[DD-PBE0 + transition-state theory with r2SCAN prefactors] an O vacancy in amorphous InGaZnO4 of low density (5.24 g/cm³), 168-atom sample no. 6 (remark: a learned potential made the glass; not checked against measurements; corrected for the glass's own relaxation): log₁₀ Dq (cm² s⁻¹), q = +2, at 100 °C = -25.3, log₁₀ Dq (cm² s⁻¹), q = +2, at 200 °C = -19.8, log₁₀ Dq (cm² s⁻¹), q = +2, at 300 °C = -16.3, log₁₀ Dq (cm² s⁻¹), q = +2, at 400 °C = -13.9